Simulation summary

lanthanum bismuth telluride La4Bi3Te (R-3m, #166) by r2SCAN+rVV10 -> net magnetic moment μ 0.00 Bohr magnetons per atom
cadmium scandium sulfide CdSc2S4 (Fd-3m, #227) by r2SCANh -> net magnetic moment μ 0.00 Bohr magnetons per atom
magnesium titanium tin arsenide Mg8TiSn7As16 (I-4, #82) by HSEsol -> net magnetic moment μ 0.00 Bohr magnetons per atom
pyrochlore Sn2Nd2O7 by r²SCAN (remark: 4f moments left out) -> net magnetic moment μ 0.00 Bohr magnetons per atom
lanthanum silver cadmium arsenide LaAgCdAs2 (P3m1, #156) by r²SCAN -> net magnetic moment μ 0.00 Bohr magnetons per atom
PdCr2O6 (Pnnm) by r²SCAN -> net magnetic moment μ 0.00 Bohr magnetons per atom
tantalum rhenium silicide Ta11ReSi24 (C2, #5) by r²SCAN -> net magnetic moment μ 0.00 Bohr magnetons per atom
magnesium vanadium oxide Mg3V2O8 (Cmce, #64) by r2SCAN+U -> net magnetic moment μ 0.00 Bohr magnetons per atom
Pt3Sn2 intermetallic (Pnma, #62) by r²SCAN -> net magnetic moment μ 0.00 Bohr magnetons per atom
Cd2HgSe2S (Cmc21, #36) by r2SCAN+rVV10 -> net magnetic moment μ 0.00 Bohr magnetons per atom
cobalt technetium telluride Co2TcTe4 (C2/m, #12) by r2SCAN+rVV10 -> net magnetic moment μ 0.00 Bohr magnetons per atom
lanthanum lutetium silver oxide La7LuAg8O16 (R-3m, #166) by B3LYP -> net magnetic moment μ 0.00 Bohr magnetons per atom
Zr3ON (C2/m) by r²SCAN -> net magnetic moment μ 0.00 Bohr magnetons per atom
TbTa2Os2 (I4/mmm) by GGA-PBEsol (remark: 4f moments left out) -> net magnetic moment μ 0.00 Bohr magnetons per atom
RuSi8As8S7 (P1, #1) by r2SCAN+rVV10 -> net magnetic moment μ 0.00 Bohr magnetons per atom
Cu2SiTe2Se (Cmc21, #36) by r²SCAN -> net magnetic moment μ 0.00 Bohr magnetons per atom
CrB11S12O54 (P1, #1) by r2SCAN+rVV10 (remark: the magnetic order is undecided) -> net magnetic moment μ 0.04 Bohr magnetons per atom
TlLiHPO3 (C2, #5) by r2SCAN+rVV10 -> net magnetic moment μ 0.00 Bohr magnetons per atom
AlS2H (Cmc21, #36) by vdW-DF3-opt2 -> net magnetic moment μ 0.00 Bohr magnetons per atom
RhSb2 (P21/c) by r2SCAN+rVV10 -> net magnetic moment μ 0.00 Bohr magnetons per atom
barium vanadium oxide Ba2V3O9 (P21, #4) by HSE -> net magnetic moment μ 0.00 Bohr magnetons per atom
Ba15CuHf16O48 (I4mm) by GGA-PBEsol (remark: the magnetic order is undecided) -> net magnetic moment μ 0.01 Bohr magnetons per atom
InBi2S4Cl (C2/m, #12) by r2SCAN+rVV10 -> net magnetic moment μ 0.00 Bohr magnetons per atom
MnP-type ZrTe by r2SCAN+rVV10 -> net magnetic moment μ 0.00 Bohr magnetons per atom